{"formula": "C6H10O6", "sg": "C2", "xc": "r2SCAN+rVV10", "shortest H–O distance [Å]": 1.01, "shortest C–H distance [Å]": 1.09, "shortest C–O distance [Å]": 1.23}